Relaxed structures from a DFT study of a free-standing 1.12 nm thick (110) film of HfN (Fm-3m); 7 atomic layers

They can include metastable forms, forms that only their symmetry keeps from distorting, and reference structures, such as a clean host or a free molecule. Many lattices were held, and may come from another functional.

A film (7 Hf and 7 N atoms), relaxed in PBEsol:
14
Lattice="3.1866 0 0 0 4.5065 0 0 0 24.6" pbc="T T F"
Hf 0 0 7.638
N 0 2.253 7.634
N 1.593 0 9.094
Hf 1.593 2.253 9.059
Hf 0 0 10.693
N 0 2.253 10.733
N 1.593 0 12.3
Hf 1.593 2.253 12.3
Hf 0 0 13.907
N 0 2.253 13.867
N 1.593 0 15.506
Hf 1.593 2.253 15.541
Hf 0 0 16.962
N 0 2.253 16.966

A film (7 Hf and 7 N atoms), relaxed in r2SCAN:
14
Lattice="3.1866 0 0 0 4.5065 0 0 0 24.6" pbc="T T F"
Hf 0 0 7.533
N 0 2.253 7.622
Hf 1.593 2.253 9.023
N 1.593 0 9.075
Hf 0 0 10.677
N 0 2.253 10.714
N 1.593 0 12.3
Hf 1.593 2.253 12.3
Hf 0 0 13.923
N 0 2.253 13.886
N 1.593 0 15.525
Hf 1.593 2.253 15.577
N 0 2.253 16.978
Hf 0 0 17.067

A film (7 Hf and 7 N atoms, net moment 1.4 μB), relaxed in r2SCAN:
14
Lattice="3.1866 0 0 0 4.5065 0 0 0 24.6" pbc="T T F"
Hf 0 0 7.544
N 0 2.253 7.635
Hf 1.593 2.253 9.024
N 1.593 0 9.059
Hf 0 0 10.675
N 0 2.253 10.72
N 1.593 0 12.3
Hf 1.593 2.253 12.3
Hf 0 0 13.925
N 0 2.253 13.88
N 1.593 0 15.541
Hf 1.593 2.253 15.576
N 0 2.253 16.965
Hf 0 0 17.056
